Computed values

DFT (PBEsol) run on Ba2GaSe [Cmcm], (001) face, d_slab = 6.8 Å finished: density of states within about 0.2 eV of the Fermi energy = 0.672 states/eV per atom
MVS run on AuSn4Sb2 [C2/m], (100) face, d_slab = 11.9 Å finished: E_vac − E_F = 4.16 eV
r2SCAN meta-GGA run on Ba2AgB2S6 [C2/m] finished: volume per atom = 23.3 Å3/atom
DFT (PBEsol) run on In3Ga2As2Sb3 [I-4m2] finished: elastic stiffness constant C44 = 31.73 GPa, Poisson's ratio ν_H in the Hill approximation = 0.290, estimated Vickers hardness (empirical correlation) = 3.704 GPa, longitudinal wave velocity of the polycrystalline aggregate = 3.847 km/s, polycrystalline shear wave velocity = 2.091 km/s, Debye temperature Θ_D from the average sound velocity = 224.6 K
DFT (PBEsol) run on CoNi4Cu3 [P3m1], (11-20) face, d_slab = 6.2 Å finished: E_vac − E_F = 4.62 eV
optPBE-vdW run on Zr4CoPd [P4/mcc], (110) face, d_slab = 9.1 Å finished: E_vac − E_F = 3.44 eV
HSEsol+SOC run on La3B2N4 [Immm], (100) face, d_slab = 5.4 Å (remark: doubtful: the cells may differ in a second way, such as a distortion that only some of them made, so their differences needn't come from the stated change) finished: E_vac − E_F = 3.14 eV
PET-OMat-S+D3(BJ) (machine-learned potential) run on MgZn3Si4N8 [C2] finished: volume per atom = 10.3 Å3/atom
rVV10 run on AlB7N4P4 [Cm], sheet, 1 layer (remark: doubtful) finished: energy of cleavage = 0.51 J m⁻²
r2SCAN meta-GGA run on Cu5GaAl2 [I4/mmm] finished: density of states within about 0.2 eV of the Fermi energy = 0.206 states/eV per atom
DFT-LDA run on In2AlSb3 [Pmmn] (remark: doubtful: it includes the strain energy of another functional's geometry) finished: ΔH_f = 0.01 eV atom⁻¹
HSE06 hybrid DFT run on PtAu4Ag [Cmc21], neutral silver-on-gold antisite defect (next to 3 Ag, 7 Au and 2 Pt), 36 atoms per supercell finished: density of states within about 0.4 eV of the Fermi energy = 0.277 states/eV per atom
PBEsol+DMFT run on CoCuSn2 [P-6m2], (11-20) surface, 4.0 Å film finished: computed E_g = 0.00 eV
r2SCAN meta-GGA run on FeCo5 [P-3m1], (10-10) face, d_slab = 13.6 Å (remark: doubtful: the cells may differ in a second way, such as a distortion that only some of them made, so their differences needn't come from the stated change) finished: E_vac − E_F = 4.76 eV
BEEF-vdW run on InAl5P3Sb3 [P3m1], neutral antimony vacancy (site 1 of 3), 48-atom host supercell, chemical potentials taken from the elemental phases (remark: doubtful) finished: ΔE_f = 0.79 eV
HSE06 hybrid DFT run on HfNbN2 [Pbcm], neutral hafnium-on-niobium antisite defect, 32 atoms per supercell finished: density of states within about 0.4 eV of the Fermi energy = 0.232 states/eV per atom